When the C_i defect in Au3CsK2Sb2 (space group R-3m) is calculated with r2SCAN+rVV10, against HSE06's band edges, the depth of the donor charge transition level from the CBM is 0.85 eV, the acceptor ionization energy is 1.16 eV and the energy separation between the deepest defect level and the nearest band edge is 0.49 eV.
We ran a hydrogen-like model (on r2SCAN's band mass) on the Cl_i defect in Cd2OTe (space group I-42d) (remark: a hydrogen-like estimate) and found that its depth of the donor charge transition level from the CBM is 0.01 eV and its energy separation between the deepest defect level and the nearest band edge is 0.01 eV.
We ran r2SCAN+rVV10, against HSE06's band edges on the Mn_Ge defect in GeSe2 (space group Fdd2) and found that its depth of the donor charge transition level from the CBM is 2.34 eV, its acceptor ionization energy is 1.09 eV, its energy separation between the deepest defect level and the nearest band edge is 1.09 eV, its defect luminescence band maximum is 1.14 eV and its classical energy barrier to non-radiative capture at the defect is 1.26 eV.
When the Pb_Bi defect in Bi3NbO7 (space group C2221) is calculated with r2SCAN, against HSE06's band edges, the depth of the donor charge transition level from the CBM is 1.98 eV, the energy separation between the deepest defect level and the nearest band edge is 1.07 eV and the dopant acceptor ionization energy E_A − E_V is 1.07 eV.
When the Mn_Si defect in HP3-S2Si is calculated with r2SCAN, against HSE06's band edges, the depth of the donor charge transition level from the CBM is 3.41 eV, the acceptor ionization energy is 1.56 eV and the energy separation between the deepest defect level and the nearest band edge is 1.56 eV.
We ran r2SCAN+rVV10, against HSE06's band edges on Tl on Zn's site in Zn5Te4Se (space group P3m1) and found that its depth of the donor charge transition level from the CBM is 1.02 eV, its acceptor ionization energy is 1.04 eV and its energy separation between the deepest defect level and the nearest band edge is 0.49 eV.
We ran r2SCAN, against HSE06's band edges on the Fe_Ti defect in rutile (O2Ti) and found that its depth of the donor charge transition level from the CBM is 2.40 eV, its acceptor ionization energy is 1.12 eV and its energy separation between the deepest defect level and the nearest band edge is 1.12 eV.
When the S_i defect in AgGaHg2S4 (space group I-42m) is calculated with r2SCAN, against HSE06's band edges, the depth of the donor charge transition level from the CBM is 0.63 eV and the energy separation between the deepest defect level and the nearest band edge is 0.56 eV.
When the Pb_Bi defect in Bi24O41V2 (space group P222) is calculated with r2SCAN, against HSE06's band edges, the depth of the donor charge transition level from the CBM is 1.75 eV, the energy separation between the deepest defect level and the nearest band edge is 1.05 eV, the acceptor ionization energy is 1.05 eV, the classical energy barrier to non-radiative capture at the defect is 0.30 eV and the photon energy at the acceptor emission maximum is 1.07 eV.
We ran r2SCAN, against HSE06's band edges on the H_i defect in AsBaLi (space group P-6m2) and found that its depth of the donor charge transition level from the CBM is 0.98 eV, its energy separation between the deepest defect level and the nearest band edge is 0.25 eV, its acceptor ionization energy is 0.25 eV and its formation energy of H_i⁺ at the VBM is 0.42 eV.
When the Cr_Ge defect in chalcopyrite GeMgP2 is calculated with r2SCAN, against HSE06's band edges, the depth of the donor charge transition level from the CBM is 1.96 eV, the acceptor ionization energy is 1.35 eV, the energy separation between the deepest defect level and the nearest band edge is 0.76 eV, the defect luminescence band maximum is 1.12 eV and the classical energy barrier to non-radiative capture at the defect is 1.38 eV.
When the Co_i defect in ordered Cd0.875Zn0.125Te (space group F-43m) is calculated with r2SCAN+rVV10, against HSE06's band edges, the depth of the donor charge transition level from the CBM is 0.00 eV and the energy separation between the deepest defect level and the nearest band edge is 0.39 eV.
We ran a hydrogen-like model (on r2SCAN's band mass) on a substitutional vanadium impurity at the Sn site in Ca7N6Sn (space group Ibam) (remark: a hydrogen-like estimate) and found that its depth of the donor charge transition level from the CBM is 0.01 eV and its energy separation between the deepest defect level and the nearest band edge is 0.01 eV.
When the C_i defect in As2SeTe2 (space group R-3m) is calculated with r2SCAN+rVV10, against HSE06's band edges (remark: relaxed again to a volume 8% larger than its try's), the depth of the donor charge transition level from the CBM is 0.51 eV, the acceptor ionization energy is 0.31 eV and the energy separation between the deepest defect level and the nearest band edge is 0.31 eV.
When the Cu_Sr defect in BaO3Sr2 (space group P-3m1) is calculated with r2SCAN, against HSE06's band edges, the depth of the donor charge transition level from the CBM is 3.16 eV, the acceptor ionization energy is 1.93 eV and the energy separation between the deepest defect level and the nearest band edge is 1.93 eV.
When the Rh_Ti defect in O7Sc2Ti2 (space group C2/m) is calculated with r2SCAN, against HSE06's band edges, the depth of the donor charge transition level from the CBM is 3.13 eV, the acceptor ionization energy is 3.03 eV and the energy separation between the deepest defect level and the nearest band edge is 2.41 eV.
When Ni on Si's site in Zn2SiO4 (space group Pbca) is calculated with r2SCAN, against HSE06's band edges, the depth of the donor charge transition level from the CBM is 3.67 eV, the acceptor ionization energy is 2.16 eV and the energy separation between the deepest defect level and the nearest band edge is 2.16 eV.
We ran a hydrogen-like model (on r2SCAN+rVV10's band mass) on the Na_i defect in ordered AgIn0.5Ga0.5TeSe (space group C2) (remark: a hydrogen-like estimate) and found that its depth of the donor charge transition level from the CBM is 0.01 eV and its energy separation between the deepest defect level and the nearest band edge is 0.01 eV.
We ran r2SCAN, against HSE06's band edges on the Rb_i defect in O12Ti3W2 (space group Pbcn) and found that its depth of the donor charge transition level from the CBM is 0.27 eV and its energy separation between the deepest defect level and the nearest band edge is 0.27 eV.
When interstitial Al in Ag2MgGeSe4 (space group I-4) is calculated with a hydrogen-like model (on r2SCAN+rVV10's band mass) (remark: a hydrogen-like estimate), the depth of the donor charge transition level from the CBM is 0.02 eV.
We ran r2SCAN, against HSE06's band edges on interstitial Si in IrN2 (space group P21/c) and found that its depth of the donor charge transition level from the CBM is 0.70 eV, its acceptor ionization energy is 0.80 eV and its energy separation between the deepest defect level and the nearest band edge is 0.44 eV.
When the F_i defect in Ga4Sb2SnTe (space group I-42m) is calculated with r2SCAN+rVV10, against HSE06's band edges, the depth of the donor charge transition level from the CBM is 0.64 eV, the acceptor ionization energy is 0.15 eV and the energy separation between the deepest defect level and the nearest band edge is 0.15 eV.
When the Ti_W defect in ordered W0.5Mo0.5O3 (space group Amm2) is calculated with r2SCAN, against HSE06's band edges, the depth of the donor charge transition level from the CBM is 1.31 eV, the acceptor ionization energy is 1.42 eV and the energy separation between the deepest defect level and the nearest band edge is 1.31 eV.
We ran r2SCAN, against HSE06's band edges on the As_W defect in N3WY (space group C2/c) and found that its depth of the donor charge transition level from the CBM is 2.10 eV, its acceptor ionization energy is 1.28 eV and its energy separation between the deepest defect level and the nearest band edge is 1.28 eV.